optB86b-vdW on r2SCAN geometries predicts that Ni impurity in molybdenum mononitride (MoN) (Pnma, orthorhombic) (rich limits set by the pure elements or spontaneous vacancies, ignoring other compounds) (remark: the same calculation in r2SCAN missed its lab check; the perfect host can distort, which makes this less sure; this route is in doubt) has an equilibrium activation energy of diffusion by Mo vacancies, from its most stable site (Mo-rich) of 3.16 eV and an equilibrium activation energy of diffusion by Mo vacancies, from its most stable site (N-rich) of 2.08 eV.
optB86b-vdW on r2SCAN geometries predicts that dissolved Cu in MoC (P-6m2) (rich limits set by the pure elements or spontaneous vacancies, ignoring other compounds) (remark: the same calculation in r2SCAN missed its lab check) has an equilibrium activation energy of diffusion by Mo vacancies, from its most stable site (Mo-rich) of 8.43 eV, an equilibrium activation energy of diffusion by C vacancies, from its most stable site (Mo-rich) of 4.14 eV, an equilibrium activation energy of diffusion by Mo vacancies, from its most stable site (C-rich) of 7.98 eV and an equilibrium activation energy of diffusion by C vacancies, from its most stable site (C-rich) of 5.49 eV.
PBEsol on r2SCAN geometries predicts that Mn impurity in dimolybdenum nitride (Mo2N) (I41/amd, tetragonal) (rich limits set by the pure elements or spontaneous vacancies, ignoring other compounds) (remark: the same calculation in r2SCAN missed its lab check; the host's order may not be its lowest; the perfect host can distort, which makes this less sure; may not be converged with the cell's size; this route is in doubt) has an equilibrium activation energy of diffusion by Mo vacancies, from its most stable site (Mo-rich) of 3.00 eV and an equilibrium activation energy of diffusion by Mo vacancies, from its most stable site (N-rich) of 2.70 eV.